crystal & symmetry & method & result \\
\hline
trigonal In₂Mg₇ & P3̄1m, trigonal & DFT (r2SCAN) & zz component of the In electric-field-gradient tensor in its principal axis system -7.18 ×10²¹ V/m²; EFG asymmetry (In) 0.00; size of the In NMR quadrupolar coupling CQ 134 MHz; highest NQR transition frequency for In 22.3 MHz \\
trigonal Zn₂EuSb₂ & P3̄m1, trigonal & r2SCAN+rVV10 & Eu 5d projected DOS at the Fermi level (states/eV per Eu atom) 0.090; Eu 4f projected DOS at the Fermi level (states/eV per Eu atom) 0.25; Zn 3d projected DOS at the Fermi level (states/eV per Zn atom) 0.002; Sb 5s projected DOS at the Fermi level (states/eV per Sb atom) 0.007; Sb 5p projected DOS at the Fermi level (states/eV per Sb atom) 0.063 \\
tetragonal Cu₃FeZr₄ & P4/mmm, tetragonal & DFT (r2SCAN) & elastic constant C11 178 GPa; elastic constant C12 91.1 GPa; elastic constant C13 98.9 GPa; elastic constant C33 169 GPa; elastic constant C44 35.5 GPa; elastic constant C66 35.9 GPa \\
rhombohedral Al₁₂Ni₆Ba & R3̄m, rhombohedral & DFT (r2SCAN) & Re εr at 633 nm wavelength -2.8; ε″(633 nm) 28 \\
BaAg2Zn & R3m & DFT (r2SCAN) & size of the Zn NMR quadrupolar coupling CQ 21.1 MHz; highest NQR transition frequency for Zn 6.32 MHz \\
trigonal Ni₂CaSrAs₂ & P3̄m1, trigonal & DFT (r2SCAN) & ρλ figure of merit along the worst transport axis 186 ×10⁻¹⁶ Ω m²; spin polarisation of the current -10 % \\
orthorhombic Ga₆Mg₂La & Immm, orthorhombic & DFT (r2SCAN) & L* (CIELAB colour) 83; CIE 1976 a* coordinate -1; b* 2; chroma C* 2 \\
trigonal NdCeCs₂S₄ & P3̄m1, trigonal & r2SCAN+rVV10 & average volume per atom 31.1 Å³ per atom \\
rhombohedral TiFeBiSrO₆ & R3, rhombohedral & r2SCAN+U & m*_DOS (electrons) 11 m0; Nc at 300 K 9.4e+20 cm⁻³; energy offset of the next same-spin conduction band 0.00 eV; mh 3.9 m0; mdh* 8.5 m0; effective density of states in the valence band at 300 K 6.2e+20 cm⁻³ \\
MgAl2B28 & Cm & DFT (r2SCAN) & average Bader volume of Mg 5.5 Å³; average Bader volume of Al 4.7 Å³; average Bader volume of B 8.1 Å³ \\
orthorhombic BaSbAs & Amm2, orthorhombic & r2SCAN+rVV10 & volume-normalized absorption cross section of a small nanosphere in water (400–700 nm) 20 μm²/μm³; volume-normalized absorption cross section of a small nanosphere in water (700–1350 nm) 4.3 μm²/μm³ \\
trigonal CoMgTeO₆ & P3̄1c, trigonal & r2SCAN with spin–orbit coupling & magnetocrystalline anisotropy K 0.16 MJ/m³; magnetocrystalline anisotropy energy 0.095 meV per magnetic atom \\